B2 Ru5 Ta2 V1 (P4/mbm) / DFT-r2SCAN / elastic tensor component C11: 506 GPa / elastic tensor component C12: 222 GPa / elastic tensor component C13: 181 GPa / elastic tensor component C33: 570 GPa / elastic tensor component C44: 173 GPa / elastic tensor component C66: 172 GPa
Bi2Fe2Ga2O9 (Pbam) / r²SCAN+U / K/G: 1.79 / compressional wave velocity: 4.97 km s⁻¹ / transverse acoustic velocity: 2.82 km s⁻¹ / average sound velocity: 3.13 km s⁻¹ / θ_Debye: 392 K / amorphous limit of the lattice thermal conductivity: 1.0 W/m-K
Al1 B2 Fe1 O6 (R-3) / r²SCAN+U shifted to the HSE06 gap / photon energy hν at the 1 per micron onset of direct absorption: 3.91 eV / calculated excess of the optical onset over the energy gap: 0.10 eV / photon energy hν at the 10 per micron onset of direct absorption: 4.09 eV / α at 589 nm (direct transitions only): 0.00 per μm / ideal solar cell efficiency for a 0.5 μm thick absorber with direct absorption only: 0.1 %
Co3 Ni1 O8 (R-3m) / DFT-HSE06 / calculated smallest direct band-gap energy Eg,dir: 2.34 eV